Crystal & Space group & System & measured & Functional & Remark & Result \\
\hline
calcium magnesium silicide & P$\bar{6}$m2, no. 187 & (11$\bar{2}$0)-oriented surface, t$_{film}$ = 6.9 Å & - & vdW-DF-C09 & - & WF 3.22 eV \\
hexagonal tungsten silicide & - & (11$\bar{2}$0)-oriented surface, t$_{film}$ = 9.9 Å & WSi2 (I4/mmm): work function 4.62 eV & HSEsol & - & WF 4.77 eV \\
magnesium zinc oxide (Mg$_{5}$ZnO$_{6}$) & Cmmm, no. 65 & (010)-oriented surface, t$_{film}$ = 6.3 Å & - & LAK & - & valence band maximum below the vacuum level 4.64 eV \\
germanium carbide & P3m1, no. 156 & neutral germanium-site vacancy (site 4 of 5), 30-atom simulation cell & - & DFT-LDA & doubtful & net spin magnetization integrated over the cell 0.003 Bohr magnetons \\